DFT results

DFT (PBEsol) run on CSiO4 in P21 finished: mass per unit volume = 2.921 g/cm^3, mean nearest-neighbour distance = 1.454 angstrom, a = 4.471 angstrom, b-axis length = 4.269 angstrom, lattice parameter c = 6.199 angstrom, angle β between the conventional lattice vectors a and c = 90.20 degrees
DFT (PBEsol) run on tetrataenite (NiFe), (100) biaxial strain, ε∥ = +3%, ε⊥ = 0 finished: mean nearest-neighbour distance = 2.467 angstrom, shortest Ni nearest-neighbour distance = 2.467 angstrom, longest center-to-vertex distance in the Ni coordination polyhedron = 2.541 angstrom